Task: estimate the HSE06 result for Mg on Hf's site next to a vacancy of O in HfZrO4 in Pc (polar orthorhombic phase, Hf and Zr in alternate (001) planes, charge -1, spin 1/2, on the O site with 2 Hf and 1 Zr at a mean 2.11 Å, about C1 symmetry, nucleus: O with 1 Hf at 2.07 Å and 2 Zr at 2.07 to 2.17 Å, 4.21 Å from the atom with the most spin).
Answer: ¹⁷O principal hyperfine coupling constant (smallest in magnitude) -11.4 MHz, intermediate-magnitude principal value of the ¹⁷O hyperfine tensor -11.5 MHz, ¹⁷O HFC principal value A_ii (greatest in magnitude) -16.9 MHz and core contribution to the ¹⁷O Fermi contact term 1.19 MHz

Task: estimate the HSE06 result for a Pt atom occupying an Al lattice site (PtAl) in corundum (Al2O3) (charge -2, spin 1/2, about C1 symmetry, nucleus: O with 3 Al at 1.78 to 1.88 Å, 2.54 Å from the atom with the most spin) (remark: this charge is never the stable one).
Answer: ¹⁷O principal hyperfine coupling constant (smallest in magnitude) -24.0 MHz, intermediate-magnitude principal value of the ¹⁷O hyperfine tensor -24.0 MHz, ¹⁷O HFC principal value A_ii (greatest in magnitude) -46.3 MHz and core contribution to the ¹⁷O Fermi contact term 5.50 MHz

Task: estimate the HSE06 result for La on Hf's site next to interstitial H in HfO2 in Pca21 (charge -1, spin 1/2, about C1 symmetry, nucleus: O with 4 Hf at 2.10 to 2.29 Å and 1 H at 2.22 Å, 2.22 Å from the atom with the most spin) (remark: this charge is never the stable one; the electron may be partly the host's own).
Answer: ¹⁷O principal hyperfine coupling constant (smallest in magnitude) -24.9 MHz, intermediate-magnitude principal value of the ¹⁷O hyperfine tensor -25.0 MHz, ¹⁷O HFC principal value A_ii (greatest in magnitude) -48.2 MHz and core contribution to the ¹⁷O Fermi contact term 5.84 MHz

Q: What does HSE06 give for Cl on O's site next to Mg on Ga's site in β-Ga2O3 in C2/m (charge +1, spin 1/2, on the O site with 3 Ga at a mean 1.91 Å and the Ga site with 6 O at a mean 2.00 Å, about C1 symmetry, nucleus: O with 2 Ga at 1.92 to 2.09 Å and 1 Mg at 2.17 Å, with the most spin)?
A: The ¹⁷O principal hyperfine coupling constant (smallest in magnitude) is 75.6 MHz, the intermediate-magnitude principal value of the ¹⁷O hyperfine tensor is 78.1 MHz, the ¹⁷O HFC principal value A_ii (greatest in magnitude) is -311 MHz and the core contribution to the ¹⁷O Fermi contact term is 110 MHz.

Task: estimate the HSE06 result for the Si–Y complex (SiZr–YZr) in monoclinic ZrO2 (charge 0, spin 1/2, about C1 symmetry, nucleus: O with 3 Zr at 2.10 to 2.22 Å and 1 O at 2.18 Å, 2.18 Å from the atom with the most spin) (remark: a lower, rearranged state exists).
Answer: ¹⁷O principal hyperfine coupling constant (smallest in magnitude) -0.95 MHz, intermediate-magnitude principal value of the ¹⁷O hyperfine tensor -1.80 MHz, ¹⁷O HFC principal value A_ii (greatest in magnitude) -172 MHz and core contribution to the ¹⁷O Fermi contact term 49.1 MHz

Task: estimate the HSE06 result for a Nb atom occupying a Mg lattice site (NbMg) in cubic MgO in #225 (charge +1, spin 1, about D4h symmetry, nucleus: O with 1 Nb at 2.11 Å and 5 Mg at 2.12 to 2.15 Å, 2.11 Å from the atom with the most spin, mean of 4 alike).
Answer: ¹⁷O principal hyperfine coupling constant (smallest in magnitude) 3.41 MHz, intermediate-magnitude principal value of the ¹⁷O hyperfine tensor 4.47 MHz, ¹⁷O HFC principal value A_ii (greatest in magnitude) -7.31 MHz and core contribution to the ¹⁷O Fermi contact term 1.69 MHz